First-principles data

In monovacancy near the interface of Al2O3-capped, As-terminated In0.5Ga0.5As(001), d = 8.4 Å from interface 2 into In0.5Ga0.5As, bottom As-terminated (001) face of In0.5Ga0.5As facing Al2O3, 4-fold As coordination
functional: HISS
remark: one site in one model; a metastable level in HSE06; the defect moves or rebonds away from this site; the same calculation in HSE06 missed its lab check
transition level above valence band of In0.5Ga0.5As (+3/+2): 0.46 eV